Computed values

Crystal & Method & Remark & Result \\
\hline
F-43m ZrCoBi(110) on I-42d AgInS2(101) & r2SCAN+rVV10 & - & work of separation 1.55 J/m²; shortest distance across 2.20 Å; interface dipole -1.34 eV \\
Cu(111)/Mg₂Sn(111) stack & r2SCAN+rVV10 & this method failed a lab check: work of separation & work of separation 1.59 J/m² \\
VN(100)/LaLuO₃(100) stack & r2SCAN+rVV10 & this method failed a lab check: work of separation & work of separation 1.26 J/m² \\
NaAlF₄(010)/BaSnO₃(110) stack & r2SCAN+rVV10 & - & work of separation 0.501 J/m²; shortest distance across 2.23 Å; interface dipole -1.75 eV \\